At the r²SCAN level, CsRb2AgF6 (space group P21/c) shows an EFG V_zz (Cs) of -6.75 ×10²¹ V/m², an electric field gradient asymmetry η at the cesium nucleus of 0.45, a Cs NQCC (absolute value) of 0.560 MHz, a frequency of the uppermost Cs NQR line of 0.117 MHz, an EFG V_zz (Rb) of 3.41 ×10²¹ V/m² and an electric field gradient asymmetry η at the rubidium nucleus of 0.82.